{"compound": "monoclinic ZnN₃H₈Br", "space_group": "P2₁/c", "method": "r²SCAN+rVV10", "dNN(N–H) [Å]": 1.02, "dNN(Zn–N) [Å]": 1.97, "dNN(H–Br) [Å]": 2.50}
{"compound": "cubic Bi₃TlF₁₀", "space_group": "Fm3̄m", "method": "r²SCAN", "dNN(Bi–F) [Å]": 2.28, "dNN(Tl–F) [Å]": 2.84}
{"compound": "monoclinic HI₃O₈", "space_group": "P2₁/c", "method": "r²SCAN+rVV10", "dNN(H–O) [Å]": 1.00, "dNN(I–O) [Å]": 1.79}
{"compound": "trigonal V₄CAs₂N", "space_group": "P3̄m1", "method": "r²SCAN", "dNN(V–N) [Å]": 2.05, "dNN(V–C) [Å]": 2.07, "dNN(V–As) [Å]": 2.55}
{"compound": "cubic ZrAlSr₂O₆", "space_group": "Fm3̄m", "method": "r²SCAN", "dNN(Al–O) [Å]": 1.89, "dNN(Zr–O) [Å]": 2.07, "dNN(Sr–O) [Å]": 2.81}
{"compound": "Ca3Au4Zn7", "space_group": "C2/m", "method": "r²SCAN", "dNN(Au–Zn) [Å]": 2.60, "Zn–Zn nearest-neighbor distance [Å]": 2.60, "dNN(Ca–Au) [Å]": 3.03}
{"compound": "tetragonal ReK₂OBr₅", "space_group": "I4mm", "method": "r²SCAN+rVV10", "dNN(Re–O) [Å]": 1.68, "dNN(Re–Br) [Å]": 2.54, "dNN(K–Br) [Å]": 3.49}
{"compound": "orthorhombic AlPdLa", "space_group": "Pnma", "method": "r²SCAN", "dNN(Pd–Al) [Å]": 2.59, "dNN(La–Pd) [Å]": 2.88}
{"compound": "trigonal Cs₂SO₃", "space_group": "P3̄m1", "method": "r²SCAN", "dNN(S–O) [Å]": 1.53, "dNN(Cs–O) [Å]": 2.94}
{"compound": "ZrMn2SiC", "space_group": "Cmcm", "method": "r²SCAN", "dNN(Mn–C) [Å]": 1.83, "dNN(Mn–Si) [Å]": 2.33, "dNN(Zr–C) [Å]": 2.48}
{"compound": "cubic GaCaF₆", "space_group": "Fm3̄m", "method": "r²SCAN", "dNN(Ga–F) [Å]": 1.88, "dNN(Ca–F) [Å]": 2.24}
{"compound": "tetragonal AgPd₂Fe", "space_group": "P4/mmm", "method": "r²SCAN", "dNN(Fe–Pd) [Å]": 2.59, "dNN(Pd–Ag) [Å]": 2.85}
{"compound": "tetragonal AuCu₆Ni", "space_group": "P4/mmm", "method": "r²SCAN", "Cu–Cu nearest-neighbor distance [Å]": 2.49, "dNN(Ni–Cu) [Å]": 2.49, "dNN(Cu–Au) [Å]": 2.59}
{"compound": "monoclinic Ba₃SiO₈PH", "space_group": "C2", "method": "r²SCAN", "dNN(H–O) [Å]": 0.99, "dNN(P–O) [Å]": 1.54, "dNN(Si–O) [Å]": 1.61, "dNN(Ba–O) [Å]": 2.67}
{"compound": "monoclinic IrSnS", "space_group": "P2₁/c", "method": "r²SCAN", "dNN(Ir–S) [Å]": 2.43, "dNN(Sn–Ir) [Å]": 2.56}
{"compound": "tetragonal In₂ZnTi", "space_group": "P4/mmm", "method": "r²SCAN", "dNN(Ti–In) [Å]": 2.96, "dNN(Zn–In) [Å]": 2.96}
{"compound": "A-type Ho₂O₃", "method": "r²SCAN", "dNN(Ho–O) [Å]": 2.18}
{"compound": "trigonal HfTlCsBr₆", "space_group": "P3̄1c", "method": "r²SCAN+rVV10", "dNN(Hf–Br) [Å]": 2.61, "dNN(Tl–Br) [Å]": 3.30, "dNN(Cs–Br) [Å]": 3.52}
{"compound": "tetragonal In₄Au₃PdLa₂", "space_group": "P4̄m2", "method": "r²SCAN", "dNN(Au–In) [Å]": 2.67, "dNN(Pd–In) [Å]": 2.69, "dNN(La–In) [Å]": 3.52}
{"compound": "tetragonal AgCsBrCl", "space_group": "P4/nmm", "method": "r²SCAN+rVV10", "dNN(Ag–Cl) [Å]": 2.50, "dNN(Ag–Br) [Å]": 2.80, "dNN(Cs–Cl) [Å]": 3.38}
{"compound": "FeBr2·4H2O", "space_group": "P21/c", "method": "r²SCAN+U+rVV10", "dNN(O–H) [Å]": 0.97, "dNN(Fe–O) [Å]": 2.07, "dNN(H–Br) [Å]": 2.29}
{"compound": "triclinic C₈H₈BrN₃O₂S", "space_group": "P1̄", "method": "r²SCAN+rVV10", "dNN(C–S) [Å]": 1.71, "dNN(C–Br) [Å]": 1.90}
{"compound": "Y6SiTe3Se2", "space_group": "C2/m", "method": "r²SCAN+rVV10", "dNN(Y–Si) [Å]": 2.78, "dNN(Y–Se) [Å]": 2.89, "dNN(Y–Te) [Å]": 3.09}
{"compound": "orthorhombic GaPdMg₃", "space_group": "Pmmn", "method": "r²SCAN", "dNN(Pd–Ga) [Å]": 2.50, "dNN(Mg–Pd) [Å]": 2.63}